Calculated properties

Ba2ZnAg3Sn4 intermetallic (space group P-4m2, #115) / WC / D(E) averaged from about 0.2 eV below to about 0.2 eV above E_F 0.449 states/eV per atom
Zr2NiPd intermetallic (space group Pmc2_1, #26) / DFT-PBEsol / D(E) averaged from about 0.2 eV below to about 0.2 eV above E_F 0.898 states/eV per atom
ScPtAu7 intermetallic (space group Imm2, #44) / hybrid DFT (HSE06) / D(E) averaged from about 0.2 eV below to about 0.2 eV above E_F 0.313 states/eV per atom
RuCu3Al (space group I4mm) / WC / D(E) averaged from about 0.2 eV below to about 0.2 eV above E_F 0.716 states/eV per atom
FeCo6Ni2 intermetallic (space group Immm, #71) / GAM / D(E) averaged from about 0.2 eV below to about 0.2 eV above E_F 1.170 states/eV per atom / spin polarisation near the Fermi level -75.76 % / maximum local spin moment 2.818 Bohr magnetons
AuZn2Ag intermetallic (space group P4/mmm, #123) / TM / D(E) averaged from about 0.2 eV below to about 0.2 eV above E_F 0.240 states/eV per atom / average Fermi velocity 13.53 10⁵ m/s
EuAgSeF (space group P4/nmm, #129) / PBEsol+SOC (remark: doubtful: the average over energy may be far from the value at the Fermi level itself, and can even change the other way) / D(E) averaged from about 0.2 eV below to about 0.2 eV above E_F 1.323 states/eV per atom
RuNi3Cu2 intermetallic (space group P3m1, #156) / DFT-PBEsol / D(E) averaged from about 0.2 eV below to about 0.2 eV above E_F 1.283 states/eV per atom / spin polarisation near the Fermi level -35.60 % / maximum local spin moment 0.576 Bohr magnetons / magnetocrystalline anisotropy per atom (positive favours an easy axis over an easy plane) -0.022 meV per atom / MCA energy density (+ easy axis, − easy plane) -0.306 MJ/m³ / M_orb for the most magnetic atomic species 0.038 Bohr magnetons
FePd6Ni2 intermetallic (space group Fmmm, #69), -1.2% (001) biaxial strain / DFT-PBEsol / D(E) averaged from about 0.2 eV below to about 0.2 eV above E_F 0.891 states/eV per atom / spin polarisation near the Fermi level -53.35 % / maximum local spin moment 3.140 Bohr magnetons / strain-induced change in total energy 3.090 meV per atom / mean in-plane stress (negative in compression) -3.149 GPa
potassium molybdenum osmium oxide KMoOsO6 (space group P312, #149) / LDA+U / D(E) averaged from about 0.2 eV below to about 0.2 eV above E_F 0.618 states/eV per atom / spin polarisation near the Fermi level 11.31 % / maximum local spin moment 0.864 Bohr magnetons
Fe4Ir2GaGe (space group P-4m2) / DFT-PBEsol / D(E) averaged from about 0.2 eV below to about 0.2 eV above E_F 0.505 states/eV per atom / spin polarisation near the Fermi level -26.42 % / Hill shear modulus 68.42 GPa / aggregate Young's modulus Y (VRH) 186.5 GPa / second-order elastic constant C11 355.2 GPa / second-order elastic constant C12 120.6 GPa
Ti4WIn3 intermetallic (space group P4/mmm, #123) / DFT-PBEsol / D(E) averaged from about 0.2 eV below to about 0.2 eV above E_F 0.815 states/eV per atom
Ti2CoPtSi2 (space group R3m), on the lattice of Ti2CoNiSi2 / hybrid DFT (HSE06) / D(E) averaged from about 0.2 eV below to about 0.2 eV above E_F 0.387 states/eV per atom
Hf2CAs (space group P6_3/mmc, #194), -2% (0001) biaxial strain / SCAN / D(E) averaged from about 0.2 eV below to about 0.2 eV above E_F 0.518 states/eV per atom
MnFe3PtNi intermetallic (space group Pmm2, #25) / rev-vdW-DF2 (remark: doubtful) / D(E) averaged from about 0.2 eV below to about 0.2 eV above E_F 0.982 states/eV per atom / spin polarisation near the Fermi level -14.84 % / maximum local spin moment 2.553 Bohr magnetons
BaRu2Ga5 intermetallic (space group Immm, #71), +0.5% (001) biaxial strain / DFT-PBEsol / D(E) averaged from about 0.2 eV below to about 0.2 eV above E_F 0.622 states/eV per atom / strain-induced change in total energy 0.375 meV per atom / mean in-plane stress (negative in compression) 0.651 GPa
Fe2Mn intermetallic (space group Immm, #71) / DFT-PBEsol (remark: not the ground state; doubtful) / D(E) averaged from about 0.2 eV below to about 0.2 eV above E_F 1.287 states/eV per atom / average Fermi velocity 2.949 10⁵ m/s / spin polarisation near the Fermi level -9.05 % / Hill shear modulus 148.2 GPa / aggregate Young's modulus Y (VRH) 354.5 GPa / maximum local spin moment 1.381 Bohr magnetons
hafnium palladium nitride Hf2PdN (space group Cmcm, #63), under uniaxial strain of +3% in the [100] direction, other dimensions fixed / hybrid DFT (HSE06) / D(E) averaged from about 0.2 eV below to about 0.2 eV above E_F 0.498 states/eV per atom / strain-induced change in total energy 12.48 meV per atom / σ_uniaxial (tensile > 0) 9.044 GPa
ordered HgMnSe0.5Te1.5 (space group P3m1, #156) / DFT (r2SCAN) / D(E) averaged from about 0.2 eV below to about 0.2 eV above E_F 0.040 states/eV per atom / spin polarisation near the Fermi level 60.00 % / maximum local spin moment 4.449 Bohr magnetons
ruthenium palladium nickel silicide RuPd2NiSi4 (space group Pm, #6), -0.5% axial strain in the [010] direction / r²SCAN+rVV10 / D(E) averaged from about 0.2 eV below to about 0.2 eV above E_F 0.211 states/eV per atom
purple plague (AuAl2) (space group Fm-3m), -1% biaxial strain in the (111) plane / BEEF-vdW / D(E) averaged from about 0.2 eV below to about 0.2 eV above E_F 0.307 states/eV per atom / average Fermi velocity 10.81 10⁵ m/s / strain-induced change in total energy 1.488 meV per atom / mean in-plane stress (negative in compression) -1.393 GPa
ZrTaSnTe6 (space group Cm) / optPBE-vdW / D(E) averaged from about 0.2 eV below to about 0.2 eV above E_F 0.352 states/eV per atom
rubidium palladium platinum oxide Rb2PdPtO4 (space group Amm2, #38), +2.4% (100) biaxial strain / DFT (LDA) / D(E) averaged from about 0.2 eV below to about 0.2 eV above E_F 0.793 states/eV per atom / strain-induced change in total energy 4.901 meV per atom / mean in-plane stress (negative in compression) 1.614 GPa
LaCuIn intermetallic (space group P6_3/mmc, #194), same cell size and shape as LaZnIn / OFR2 / D(E) averaged from about 0.2 eV below to about 0.2 eV above E_F 1.029 states/eV per atom
indium yttrium selenide InYSe2 (space group Cccm, #66) / WC / D(E) averaged from about 0.2 eV below to about 0.2 eV above E_F 0.338 states/eV per atom
NiCu5 intermetallic (space group R32, #155) / DFT-PBEsol / D(E) averaged from about 0.2 eV below to about 0.2 eV above E_F 0.433 states/eV per atom
Hf3RuRh2 intermetallic (space group P4/mmm, #123) / DFT (LDA) / D(E) averaged from about 0.2 eV below to about 0.2 eV above E_F 0.791 states/eV per atom
ordered Nb3Al0.5Ga0.5 (space group Pm-3, #200) / DFT-PBEsol / D(E) averaged from about 0.2 eV below to about 0.2 eV above E_F 1.391 states/eV per atom
tin zinc selenide Sn3ZnSe4 (space group R-3m, #166) / DFT (r2SCAN) / D(E) averaged from about 0.2 eV below to about 0.2 eV above E_F 0.069 states/eV per atom
YCoMn intermetallic (space group Pmma, #51) / DFT-PBEsol / D(E) averaged from about 0.2 eV below to about 0.2 eV above E_F 1.152 states/eV per atom / Hill shear modulus 47.76 GPa / aggregate Young's modulus Y (VRH) 127.5 GPa / Voigt-Reuss-Hill Poisson ratio ν_VRH 0.335 / longitudinal sound speed in the polycrystalline material 5.368 km/s / speed of sound (shear waves, polycrystal) 2.676 km/s
Mo4IrRhCu2 intermetallic (space group P4/mmm, #123), (001) plane strained biaxially by -4.5%, remaining dimensions unchanged / DFT (r2SCAN) / D(E) averaged from about 0.2 eV below to about 0.2 eV above E_F 0.891 states/eV per atom / strain-induced change in total energy 119.0 meV per atom / mean in-plane stress (negative in compression) -33.81 GPa
RuPt intermetallic (space group Pm-3m, #221), same cell size and shape as RuAl / MS2 / D(E) averaged from about 0.2 eV below to about 0.2 eV above E_F 1.138 states/eV per atom / average Fermi velocity 4.825 10⁵ m/s